Calculated properties

Within PET-OMat-S (machine-learned potential), MnCo (1 1 0) in Pm-3m (film thickness 7.9 Å) is found to have a surface energy γ of 2.39 J/m2. Within PBEsol, B20 rhodium monogermanide (0 0 1) in P2₁3 (film thickness 4.8 Å) is found to have a surface energy γ of 1.30 J/m2. In substituting for Si in 3C-SiC in F-43m (1 in 27) was studied in PBEsol (remark: doubtful: the moment doesn't fit the electron count, so bands are partly filled on this k-mesh), where its net μ_spin per cell equals 0.778 Bohr magnetons and its maximum local spin moment equals 0.062 Bohr magnetons. NaBiSn₂O₆ in R3 was studied in PBE0@PBE, where its computed largest eigenvalue gap in the neighborhood of the Fermi level equals 3.793 eV and its computed HOMO-LUMO energy gap ΔEHL equals 3.793 eV. Within SCAN, TiMoN (1 1 0) in I4₁md (film thickness 4.4 Å) is found to have a DOS within ~0.2 eV of EF of 0.933 states/eV per atom. Within HSE06@PBE, M'-type yttrium orthotantalate (0 1 0) (film thickness 16.3 Å) is found to have an ionization potential of 8.84 eV. A sheet of Ga₆TeSe₂S₃ was studied in MACE-MPA-0 (machine-learned potential) (remark: doubtful: the cell and its end members may not have kept one structure), where its mixing energy relative to isostructural Ga₂TeS and Ga₂SeS sheets equals -4.607 meV/atom. Within PET-OMat-S+D3(BJ) (machine-learned potential), Tl3Al3P3SbAs2 in P31m is found to have a Hill-averaged shear modulus GH of 27.69 GPa, a Hill-averaged Young's modulus of 71.73 GPa, a maximum zone-centre phonon frequency ω_max of the modelled cell of 402.8 cm-1 and an enthalpy of mixing ΔH_mix from the P3m1 end members TlAlPAs and TlAlPSb of -3.672 meV/atom. ordered Sr₀.₅Ca₀.₅S₀.₅Te₀.₅ (11-20) in R3m (film thickness 8.8 Å) was studied in PBE, where its computed energy gap equals 2.01 eV. RbAlHf₂O₆ in P4/mmm was studied in SevenNet-l3i5+D3(BJ) (machine-learned potential), where its E_f equals -2.96 eV/atom. Within r2SCAN+SOC, Cu₂TlSe₂ (1 0 0) in I4/mmm (film thickness 5.7 Å) is found to have a work function of 5.32 eV. A (001) film of yttrium mononitride (YN) (approximately 15 Å thick) was studied in PBEsol, where its lattice parameter along the a axis equals 3.433 Å, its average nearest-neighbour interatomic distance equals 2.362 Å and its z_max − z_min of the atomic positions equals 12.02 Å. Within HSE06, a sheet of As2Se3 in C2/m (2 layers) (remark: doubtful: the k-points may have missed a band edge, or a crossing of bands) is found to have a computed energy gap of 1.29 eV. Experiment gives bulk As2Se3 (amorphous) an optical gap of 1.76 eV (300 K, liquid quenched). Neutral Co on the Si site (Co_Si) (next to 4 Ni) in CoNi₃Si₈ in Pmmm (relative to the pure elements, supercell of 24 atoms) was studied in PBE, where its defect formation enthalpy ΔHf equals 0.48 eV. ordered In₀.₆₂₅Ga₀.₃₇₅P₀.₃₇₅Sb₀.₆₂₅ in Pm was studied in WC (remark: doubtful: it includes the strain energy of another functional's geometry), where its E_f equals -0.09 eV/atom. Within LDA, the (100) surface of Mn2Sb in P4/nmm (5.8 Å film) (remark: not the ground state) is found to have a net magnetization of 2.01 μB/atom.